Simulation summary

LDA predicts that a (001)-oriented O3PdRa2 surface [No. 71] (13.5 Å film) (remark: doubtful: it includes the strain energy of another functional's geometry) has a surface energy of 0.54 J/m².
EAM (force field) gives a (11-20)-oriented AgAlCo2 surface [No. 156] (4.0 Å film) a surface energy of 1.52 J/m².
WC gives a (110)-oriented AgMoPt2 surface [No. 123] (5.9 Å film) (remark: doubtful: it includes the strain energy of another functional's geometry) a surface energy of 2.45 J/m².
GGA-PBEsol gives a (110)-oriented AuP4Sn5 surface [No. 139] (11.1 Å film) a surface energy of 0.49 J/m².
MACE-MPA-0 (machine-learned potential) gives the (010) surface of Na2US3 [C2/m] (17.8 Å film) a surface energy of 0.94 J/m².
EAM (force field) predicts that a (11-20)-oriented AuMg4Pd3 surface [No. 166] (6.7 Å film) has a surface energy of 0.83 J/m².
optPBE-vdW predicts that a (11-20)-oriented BaPtZn surface [No. 194] (4.4 Å film) (remark: doubtful: it includes the strain energy of another functional's geometry) has a surface energy of 0.66 J/m².
r²SCAN gives a (100)-oriented CuIrS2 surface [No. 10] (5.9 Å film) a surface energy of 1.04 J/m².
r²SCAN gives a (0001)-oriented Au3BaBi3 surface [No. 176] (7.2 Å film) (remark: doubtful: it includes the strain energy of another functional's geometry) a surface energy of 0.32 J/m².
HSE12s predicts that a (100)-oriented Au2PdSn surface [No. 119] (6.1 Å film) (remark: doubtful: it includes the strain energy of another functional's geometry) has a surface energy of 0.91 J/m².
MACE-MPA-0 (machine-learned potential) predicts that a (11-20)-oriented LaO6SbZr surface [No. 149] (10.8 Å film) has a surface energy of 1.04 J/m².
PET-OMat-S (machine-learned potential) gives a (110)-oriented ordered Mg0.8Zn0.2In surface [No. 123] (4.5 Å film) a surface energy of 0.49 J/m².
HISS predicts that the (11-20) surface of MgHg2Zn2Te5 [R3m] (4.5 Å film) (remark: doubtful: it includes the strain energy of another functional's geometry) has a surface energy of 0.19 J/m².
HSE predicts that a (100)-oriented AgAu4Pd4 surface [No. 139] (16.9 Å film) (remark: doubtful: it includes the strain energy of another functional's geometry) has a surface energy of 1.35 J/m².
GGA-PBEsol gives the (100) surface of In5P2As3 [C2] (4.7 Å film) a surface energy of 0.92 J/m².
r²SCAN predicts that a (001)-oriented AlCoTi surface [No. 63] (8.0 Å film) has a surface energy of 2.14 J/m².
MS1 gives a (110)-oriented In2PdZr surface [No. 63] (8.1 Å film) (remark: doubtful: it includes the strain energy of another functional's geometry) a surface energy of 1.50 J/m².
GGA-PBEsol predicts that a (11-20)-oriented CuPt3 surface [No. 166] (5.4 Å film) has a surface energy of 2.35 J/m².
r²SCAN predicts that a (010)-oriented Ca2CdSb2 surface [No. 62] (9.2 Å film) has a surface energy of 0.81 J/m².
MS-PBEl gives a (100)-oriented Fe3Ir surface [No. 59] (8.0 Å film) (remark: doubtful: it includes the strain energy of another functional's geometry) a surface energy of 2.89 J/m².
EAM (force field) gives a (10-10)-oriented AlCu3Ti2 surface [No. 194] (12.8 Å film) a surface energy of 1.55 J/m².
GGA-PBEsol gives a (110)-oriented FeGaMnV surface [No. 216] (8.0 Å film) (remark: doubtful) a surface energy of 2.53 J/m².
r²SCAN predicts that a (100)-oriented AgCu2Mg surface [No. 139] (9.6 Å film) has a surface energy of 1.20 J/m².
GGA-PBEsol gives the (100) surface of NbNi2 [Cmcm] (7.8 Å film) a surface energy of 2.73 J/m².